Calculated properties

Crystal  Symmetry  System  Method  Remark  Result  experiment
(11-20)-oriented Pb4SnSeTe4 surface  No. 160  6.8 Å thick layer  PET-OMAD-S (machine-learned potential)  -  surface energy 0.48 J/m²  -
WS2  -  2D form, biaxially strained in-plane by +1.2%  HSEsol  -  electron affinity 3.88 eV  -
GeSi5  Imm2  -  DFT-PBEsol  -  energy of formation 0.01 eV per atom  -
(010)-oriented ZrPtSi2 surface  No. 26  13.9 Å thick layer  DFT-PBEsol  -  mean distance to the nearest neighbour 2.532 Å; distance between the film's outermost nuclei 12.82 Å; shortest distance between two atoms 2.444 Å  -
WTiS4  No. 74  -  DFT-r2SCAN  -  density 5.325 g/cm³; mean distance to the nearest neighbour 2.415 Å; lattice constant a 6.657 Å; lattice constant b 6.996 Å; lattice constant c 9.639 Å; mean distance from Ti to its 6 nearest neighbours 2.430 Å  -
(100)-oriented SrPdZnSi2 surface  No. 119  4.3 Å thick layer  DFT (LDA)  doubtful: it includes the strain energy of another functional's geometry  surface energy 1.16 J/m²  -
(110)-oriented B3 AlSb surface  -  17.6 Å thick layer  DFT-PBE  -  electron affinity 4.11 eV  electron affinity 3.65 eV (single crystal, (110) face, photoelectric threshold minus gap)
β-BaZn2As2  I4/mmm  (101) surface, 7.8 Å film  DFT-r2SCAN  doubtful: it includes the strain energy of another functional's geometry  surface energy 0.62 J/m²  -